DFT results

- NaNO3 in R3m: PBE net spin moment 0.00 μB/atom
- O₆Pa₂V in C2/c: r2SCAN+rVV10 net spin moment 0.33 μB/atom
- GeLaLi₂ in Fm-3m: r2SCAN net spin moment 0.00 μB/atom
- rubidium germanium trichloride in P2₁/m: r2SCAN+rVV10 net spin moment 0.00 μB/atom